First-principles data

| Formula | Symmetry | System | Method | Result |
|---|---|---|---|---|
| V2CS | R-3m | - | r²SCAN | unit cell dimension a 3.108 Å; lattice parameter c 16.40 Å |
| VCr2AlB4 | Pmmm, No. 47 | point defect W_V, on 1 of 4 sublattice sites | r²SCAN | unit cell dimension a 2.948 Å; cell length b 2.960 Å; lattice parameter c 8.083 Å; mean distance between the dopant and its 12 nearest neighbours 2.319 Å; change in average atomic volume 1.228 % |